Computed values

r²SCAN predicts that half-Heusler MgAuSn has a total magnetic moment per atom of 0.00 Bohr magnetons per atom. r2SCAN+rVV10 predicts that the (111) surface of Tl3AgI4 (space group Pmmn) has a surface energy of 0.27 J/m2.